Simulation summary

When ordered Mg0.5Cd0.5O (010) (space group Pmmn) (9.0 Å thick) is calculated with DFT (PBEsol), the surface formation energy is 0.7 J/m^2.

We ran SevenNet-l3i5 (machine-learned potential) on Pt2Ni12Si7 (space group P-6) and found that its arithmetic mean of the Voigt and Reuss shear moduli is 50.50 GPa, its Young's modulus E in the Hill approximation is 140.1 GPa, its C11 is 300.4 GPa, its C12 is 185.9 GPa, its C13 is 189.6 GPa and its C33 is 200.5 GPa.

We ran MS-PBEl on ThPd2Ge2 (space group I4/mmm) and found that its electronic DOS in a window of about ±0.2 eV centered on the Fermi energy is 0.437 states/eV per atom.

When the (001) surface of Co2SnGe (space group P21/c) (13.4 Å film) is calculated with HISS, the WF is 4.8 eV.